Computed values

Compound & Symmetry & Theory & Remark & Bulk/shear modulus ratio & Longitudinal sound velocity [km s⁻¹] & Transverse sound velocity [km s⁻¹] & Mean sound speed [km s⁻¹] & Debye temp. [K] & Theoretical minimum κ$_L$ [W/(m K)] \\
\hline
ScNi3CuB & P6/mmm & r²SCAN & metallic, and in good metals electrons carry most of the heat & 2.28 & 6.28 & 3.30 & 3.70 & 485 & 1.4 \\